Computed values

* Ba₂YAlSe₅ in P1̄, #2, N_Se, site 2i at 0.21 0.41 0.93: r2SCAN+rVV10 with HSE06 band edges (remark: further charges may be stable) (−/+) defect level above the top of the valence band 0.70 eV, (−/+) defect level below the bottom of the conduction band 1.83 eV
* tetragonal perovskite strontium stannate, Li_Sr: DD-RSH-CAM (0/+) defect level above the top of the valence band 1.32 eV, (0/+) defect level below the bottom of the conduction band 3.50 eV, (−/0) defect level above the top of the valence band 1.84 eV, (−/0) defect level below the bottom of the conduction band 2.97 eV
* In2GeS4 in Pnma, Ga on Ge's site: DFT-HSE06 (0/+) defect level above the top of the valence band 0.79 eV, (0/+) defect level below the bottom of the conduction band 0.50 eV, (−/0) defect level above the top of the valence band 0.83 eV, (−/0) defect level below the bottom of the conduction band 0.47 eV
* MgCd7Te8 in F-43m, Cd vacancy, site 4b at 0.5 0.5 0.5: DFT-HSE06 (remark: further charges may be stable) (0/2+) defect level above the top of the valence band 0.40 eV, (0/2+) defect level below the bottom of the conduction band 1.35 eV, (2−/0) defect level above the top of the valence band 0.59 eV, (2−/0) defect level below the bottom of the conduction band 1.17 eV
* 2H-MoS2 in P63/mmc, Mo vacancy: DFT-HSE06 (−/0) defect level above the top of the valence band 0.20 eV, (−/0) defect level below the bottom of the conduction band 1.24 eV, (2−/−) defect level above the top of the valence band 0.82 eV, (2−/−) defect level below the bottom of the conduction band 0.62 eV
* monoclinic hafnium dioxide in P2₁/c, #14, Vac_O-In_Hf associate: DFT-HSE06 (3−/2−) defect level above the top of the valence band 5.66 eV, (3−/2−) defect level below the bottom of the conduction band 0.02 eV
* ZnIn₂SnP₄ in I4̄2m, #121, C_P: r2SCAN with HSE06 band edges (−/0) defect level above the top of the valence band 0.03 eV, (−/0) defect level below the bottom of the conduction band 1.42 eV
* ZnAlAsSe in R3m, #160, Se_As: r2SCAN with HSE06 band edges (0/+) defect level above the top of the valence band 2.40 eV, (0/+) defect level below the bottom of the conduction band 0.02 eV
* Ag₂ScInO₄ in P3̄m1, #164, Zr_Sc: DFT-HSE06 (0/+) defect level above the top of the valence band 2.13 eV, (0/+) defect level below the bottom of the conduction band 0.05 eV
* C-type scandium(III) oxide, Taᵢ: r2SCAN with HSE06 band edges (4+/5+) defect level above the top of the valence band 2.54 eV, (4+/5+) defect level below the bottom of the conduction band 3.16 eV, (3+/4+) defect level above the top of the valence band 3.19 eV, (3+/4+) defect level below the bottom of the conduction band 2.50 eV, (2+/3+) defect level above the top of the valence band 3.36 eV, (2+/3+) defect level below the bottom of the conduction band 2.34 eV
* β-Ga2O3 in C2/m, Hf on Ga's site next to Sn on Ga's site: PBE0 (remark: at or just beyond a band edge in HSE06) (0/2+) defect level above the top of the valence band 4.70 eV, (0/2+) defect level below the bottom of the conduction band 0.20 eV
* NaHf₂(AsO₄)₃ in R3̄c, #167, Si_As: DFT-HSE06 (remark: further charges may be stable) (−/0) defect level above the top of the valence band 1.08 eV, (−/0) defect level below the bottom of the conduction band 5.12 eV